DFT results

crystal & symmetry & system & expt. & method & result \\
\hline
intermetallic Ag$_2$In$_3$ & P$\bar{3}$m1 & - & - & PBEsol & density 8.358 g/cm^3; average distance from each atom to its closest neighbor 2.857 Å; cell length a 4.671 Å; lattice constant c 5.891 Å; mean distance d$_{avg}$ of the 11 nearest atoms from the Ag site 3.014 Å \\
Nb2C & P-3m1 & - & density 7.85 g/cm³ (Mo2C type, x-ray), a = 3.128, c = 4.974 Å (Mo2C type, pseudohexagonal) & PBEsol & density 7.926 g/cm^3; average distance from each atom to its closest neighbor 2.180 Å; cell length a 3.110 Å; lattice constant c 4.947 Å; average distance d$_{avg}$ from Nb to the 3 nearest atoms 2.180 Å \\
CaGe2 & I4/mmm & - & - & PBEsol & density 4.381 g/cm^3; average distance from each atom to its closest neighbor 2.548 Å; cell length a 4.157 Å; lattice constant c 8.130 Å; mean first-shell distance at the Ge site 2.386 Å \\
NaCl-type barium sulfide & - & under biaxial strain of +1.6% in the (001) plane & unstrained BaS (cubic, Fm-3m): density 4.376 g/cm³ (298 K) & PBEsol & density 4.280 g/cm^3; average distance from each atom to its closest neighbor 3.159 Å; shortest Ba–neighbor distance in the first coordination shell 3.159 Å; longest Ba bond length in the first coordination shell 3.225 Å; out-of-plane strain normal to (001) -0.499 % \\